Simulation summary

r2SCAN+rVV10 predicts that Ti5Sc2Ge2N10 (space group P2/m) has a G-modulus of 117 GPa and an elastic modulus (E) of 285 GPa.